Task: estimate the r2SCAN meta-GGA result for Au at the bcc Mo Σ13 (510)[001] symmetric tilt boundary (1 solute atom per 0.76 nm²) (remark: not checked against measurements).
Answer: free-surface segregation energy, ΔE_seg^FS, relative to substitutional solute in bulk Mo, for the lowest-energy site on either fracture surface (negative = segregation favored) -2.68 eV